Simulation summary

formula; symmetry; case; lab value; method; result
zinc blende SiGe; #216; -; Si0.5Ge0.5 (alloy, amorphous): optical gap = 1.43 eV (film, hydrogenated a-Si,Ge:H, about 50 at.% Ge, magnetron sputtered, Tauc plot); GW (G0W0@PBE); calculated electronic band gap 1.1 eV
VTl2CS; #187; AFM stacking of FM (10-10) layers; -; LDA; atomic volume 19 A^3/atom
cadmium manganese oxide CdMnO2; #156; lattice fixed to that of CdZnO2; -; PBEsol; net magnetization 1.2 μB per atom
tungsten molybdenum carbide WMoC; #160; -; -; PET-MAD-S 1.6 (machine-learned potential); "elastic constant C44 89.35 GPa; ν (Hill average) 0.341; longitudinal wave velocity of the polycrystalline aggregate 5.780 km/s; isotropic aggregate VS 2.840 km/s; Debye temperature from elastic constants 411.7 K"